Simulation summary

[DFT-PBE] (0 1 0) NbW₂ surface (Cmmm, No. 65), 9.1 Å thick film: work function = 4.60 eV
[DFT-PBE] Ta3NbC4 (I4/mmm), neutral Ta vacancy (site 2 of 2), 32-atom cell, from the pure elements (remark: doubtful: it includes the strain energy of another functional's geometry): defect formation energy = 4.28 eV
[DFT-PBEsol] (1 0 0) AgAuSn surface (I4mm, No. 107), 3.7 Å thick film (remark: doubtful): density of electronic states g(E) within roughly 0.2 eV on either side of the Fermi level = 0.604 states/eV per atom
[PW91] (0 0 1) B20 CoSi surface, 8.8 Å thick film (remark: doubtful: it includes the strain energy of another functional's geometry): specific surface energy = 1.80 J/m²
[DFT-PBEsol] PdNiP (P31m, No. 157): lattice parameter a = 5.956 angstrom, lattice constant c = 3.588 angstrom
[PBE+D3(BJ)] Al₂SeS (P6̄m2, No. 187), As substituting for Se, site fraction 1/8: lattice parameter a = 3.655 angstrom, lattice constant c = 15.76 angstrom, ⟨d⟩ from the doped site to its 3 NNs = 2.409 angstrom, relative variation of the volume per atom = -0.712 %
[DFT-PBE] α-Si₃N₄ (P31c, No. 159), neutral Si vacancy (site 2 of 2), 28-site supercell (remark: doubtful: the cell, or its vacuum, may be too small for this result): average outward displacement of the defect's nearest neighbors = 0.362 angstrom, maximum host-atom displacement Δr_max = 0.841 angstrom
[SevenNet-0+D3(BJ) (machine-learned potential)] BaSrHfTiO₆ (Pmmm, No. 47): mean atomic volume = 13.4 A^3/atom
[DFT-PBE] Fe₂Pt₂NiPd (P1, No. 1): formation energy from the elements = -0.13 eV/atom
[DFT-PBE] (112̄0) Y₂ScInN₄ surface (R3̄m, No. 166), 8.5 Å thick film: VBM depth below vacuum = 3.40 eV
[PBE+D3(BJ)] In₄Ga₂Se₅S (Cm, No. 8), two-dimensional (2D) nanosheet, layer count 2 (remark: doubtful): CBM depth below vacuum = 4.49 eV
[RPBE] CuZnAl4 (I422), Cd substituting for Cu, 1 in 4: density of electronic states g(E) within roughly 0.4 eV on either side of the Fermi level = 0.280 states/eV per atom